DFT results

- HZnOF in Pnma, orthorhombic, shear strain of +4.5% between the [100] and [010] directions: DFT-PBEsol strain energy 1.788 meV/atom, shear stress 1.357 GPa